## amorphous Ga-Zn oxide (Ga:Zn = 2:1), Zn atom (bonded to 4 O; 4.00 Å from the defect) at interstitial H (charge +1; as a hydroxyl; nearest metals Zn at 2.4 Å, Ga at 2.4 Å, Ga at 2.5 Å, Zn at 2.6 Å and Ga at 2.7 Å)
LAK on r²SCAN geometries results
remark: such values missed their lab check; a learned potential made the glass
quadrupole coupling C_Q of ⁶⁷Zn: 17.5 MHz

## amorphous In-Ga-Zn oxide (In:Ga:Zn = 1:3:6), Zn atom (bonded to 4 O; 3.52 Å from the defect) at an O vacancy (charge +2; the missing O was bonded to 2 Ga and 2 Zn; nearest metals Zn at 2.1 Å, Ga at 2.5 Å, Zn at 2.5 Å, Ga at 3.3 Å and Ga at 3.3 Å)
r2SCAN meta-GGA results
remark: such values missed their lab check; a learned potential made the glass; includes a lasting rearrangement of the glass
quadrupole coupling C_Q of ⁶⁷Zn: 18.8 MHz
field-gradient asymmetry η: 0.64

## a-In–Ga–Zn–O with cation ratio In:Ga:Zn = 2:1:3, Zn atom (bonded to 4 O at 1.88 to 2.03 Å), defect-free, quenched sample 5
LAK on r²SCAN geometries results
remark: such values missed their lab check; a learned potential made the glass
quadrupole coupling C_Q of ⁶⁷Zn: 32.1 MHz

## amorphous In-Ga-Zn oxide (In:Ga:Zn = 1:2:1), Zn atom (bonded to 5 O at 1.99 to 2.14 Å), defect-free, quenched sample 5
LAK on r²SCAN geometries results
remark: such values missed their lab check; a learned potential made the glass
quadrupole coupling C_Q of ⁶⁷Zn: 19.2 MHz

## a-GaZnO (Ga:Zn = 1:5), Zn atom (bonded to 4 O; 3.62 Å from the defect) at interstitial H (charge -1; as a hydroxyl; nearest metals Zn at 2.3 Å, Zn at 2.3 Å, Ga at 2.4 Å, Zn at 2.4 Å and Zn at 2.6 Å)
LAK on r²SCAN geometries results
remark: such values missed their lab check; a learned potential made the glass; it may ionize in a larger cell; metals trap two of the electrons, and in HSE06 such forms are almost never as stable as charge +1
quadrupole coupling C_Q of ⁶⁷Zn: 23.4 MHz

## a-InZnO (In:Zn = 1:1), Zn atom (bonded to 4 O; 3.68 Å from the defect) at an O vacancy (charge 0; the missing O was bonded to 1 In and 2 Zn; nearest metals Zn at 1.4 Å, Zn at 1.7 Å, In at 1.9 Å, Zn at 3.4 Å and Zn at 3.5 Å)
r2SCAN meta-GGA results
remark: such values missed their lab check; a learned potential made the glass; the sign means little, as η is near 1
quadrupole coupling C_Q of ⁶⁷Zn: 21.3 MHz
field-gradient asymmetry η: 0.95

## a-InZnO (In:Zn = 1:3), Zn atom (bonded to 4 O; 3.68 Å from the defect) at an O vacancy (charge +2; the missing O was bonded to 2 In and 2 Zn; nearest metals In at 2.4 Å, In at 2.5 Å, Zn at 2.5 Å, Zn at 2.9 Å and Zn at 2.9 Å)
HSE06 on r²SCAN geometries results
remark: such values missed their lab check; a learned potential made the glass; the sign means little, as η is near 1
quadrupole coupling C_Q of ⁶⁷Zn: 10.8 MHz

## a-InZnO (In:Zn = 2:1), Zn atom (bonded to 4 O at 1.93 to 2.09 Å), defect-free, quenched sample 8
r²SCAN with semicore states results
remark: such values missed their lab check; a learned potential made the glass
quadrupole coupling C_Q of ⁶⁷Zn: 38.0 MHz

## a-In–Ga–Zn–O with cation ratio In:Ga:Zn = 1:1:4, Zn atom (bonded to 4 O; 3.71 Å from the defect) at an O vacancy with one H 3.4 Å away (charge -1; as H on metal; the missing O was bonded to 1 Ga and 2 Zn; the metals nearest to the vacant site are Zn at 1.6 Å, Zn at 1.7 Å, Zn at 2.1 Å, Zn at 2.2 Å and Zn at 3.3 Å)
LAK on r²SCAN geometries results
remark: such values missed their lab check; a learned potential made the glass; it may ionize in a larger cell; metals trap two of the electrons, and in HSE06 such forms are almost never as stable as charge +1; includes a lasting rearrangement of the glass
quadrupole coupling C_Q of ⁶⁷Zn: -22.7 MHz

## a-GaZnO (Ga:Zn = 1:2), Zn atom (bonded to 5 O; 3.20 Å from the defect) at interstitial H (charge -1; as a hydroxyl; nearest metals Zn at 2.4 Å, Zn at 2.5 Å, Ga at 2.6 Å, Zn at 2.7 Å and Ga at 3.2 Å)
r2SCAN meta-GGA results
remark: such values missed their lab check; a learned potential made the glass; the structure isn't a minimum in HSE06; metals trap two of the electrons, and in HSE06 such forms are almost never as stable as charge +1; includes a lasting rearrangement of the glass
quadrupole coupling C_Q of ⁶⁷Zn: 10.6 MHz
field-gradient asymmetry η: 0.48

## a-InZnO (In:Zn = 1:2), Zn atom (bonded to 4 O; 3.01 Å from the defect) at an O vacancy (charge +2; the missing O was bonded to 1 In and 3 Zn; nearest metals Zn at 2.3 Å, In at 2.4 Å, Zn at 2.8 Å, Zn at 2.9 Å and Zn at 3.0 Å)
HSE06 on r²SCAN geometries results
remark: such values missed their lab check; a learned potential made the glass
quadrupole coupling C_Q of ⁶⁷Zn: -18.8 MHz

## a-InZnO (In:Zn = 1:5), Zn atom (bonded to 3 O; to 4 O without the defect; 1.90 Å from the defect) at an O vacancy with one H 2.2 Å away (charge -1; as H on metal; the missing O was bonded to 4 Zn; the metals nearest to the vacant site are Zn at 1.6 Å, Zn at 1.6 Å, Zn at 1.9 Å, Zn at 2.3 Å and Zn at 3.4 Å)
HSE06 on r²SCAN geometries results
remark: such values missed their lab check; a learned potential made the glass; it may ionize in a larger cell; metals trap two of the electrons, and in HSE06 such forms are almost never as stable as charge +1; the sign means little, as η is near 1
quadrupole coupling C_Q of ⁶⁷Zn: 21.7 MHz

## a-In–Ga–Zn–O with cation ratio In:Ga:Zn = 5:1:6, Zn atom (bonded to 3 O; to 4 O without the defect; 2.08 Å from the defect) at an O vacancy (charge 0; the missing O was bonded to 1 In and 3 Zn; nearest metals In at 1.8 Å, Zn at 1.9 Å, Zn at 2.1 Å, Zn at 2.7 Å and Zn at 3.7 Å)
LAK on r²SCAN geometries results
remark: such values missed their lab check; a learned potential made the glass
quadrupole coupling C_Q of ⁶⁷Zn: 27.7 MHz

## a-GaZnO (Ga:Zn = 1:1), Zn atom (with a share of the trapped electrons; neighbours O at 1.90, 2.03 and 2.11 Å; nearest metal Ga at 2.43 Å; 2.58 Å from the defect) at an O vacancy holding one H (charge -1; as H on metal; the missing O was bonded to 1 Ga and 3 Zn; nearest metals Zn at 1.7 Å, Zn at 1.9 Å, Ga at 2.2 Å, Zn at 2.6 Å and Ga at 3.2 Å)
HSE06 on r²SCAN geometries results
remark: such values missed their lab check; a learned potential made the glass; metals trap two of the electrons
quadrupole coupling C_Q of ⁶⁷Zn: 35.1 MHz
field-gradient asymmetry η: 0.66

## a-In–Ga–Zn–O with cation ratio In:Ga:Zn = 1:1:2, Zn atom (bonded to 3 O and 1 H; to 4 O without the defect; 1.89 Å from the defect) at an O vacancy holding one H (charge +1; as H on metal; the missing O was bonded to 1 In, 1 Ga and 2 Zn; nearest metals Ga at 1.8 Å, Zn at 2.2 Å, In at 2.5 Å, Zn at 2.9 Å and Ga at 3.2 Å)
LAK on r²SCAN geometries results
remark: such values missed their lab check; a learned potential made the glass
quadrupole coupling C_Q of ⁶⁷Zn: 31.9 MHz

## InGaZnO4 with an amorphous structure, Zn atom (bonded to 3 O; to 4 O without the defect; 2.40 Å from the defect) at an O vacancy (charge +2; the missing O was bonded to 4 Zn; nearest metals Zn at 2.3 Å, Zn at 2.4 Å, Zn at 2.4 Å, Zn at 3.3 Å and Zn at 3.4 Å)
HSE06 on r²SCAN geometries results
remark: such values missed their lab check; a learned potential made the glass
quadrupole coupling C_Q of ⁶⁷Zn: 57.2 MHz